Computed values

r2SCAN gives the Mn-S pair (Mn_Ga–S_N) in gallium nitride (GaN) (charge 0, Cs symmetry, local vibrational mode: the 3rd highest of 3, mainly a stretch of Mn-S, in a phonon gap) a proportion of the vibrational mode's kinetic energy localised on the sulfur of the defect of 0.72, a fraction of the mode's kinetic energy on a Mn atom 2.31 Å from the defect's S atom of 0.14, a fraction of the mode's kinetic energy on a Ga atom 2.24 Å from the defect's S atom of 0.05, a greater of the fractional contributions to the mode kinetic energy from the 2 Ga neighbours 2.23 Å away from the S of the defect of 0.03, a kinetic energy fraction of the mode localized on the smaller contributor of the 2 Ga neighbors at 2.23 Å from the defect S of 0.03 and a polar angle θ of the displacement relative to c (defect S) of 64 deg.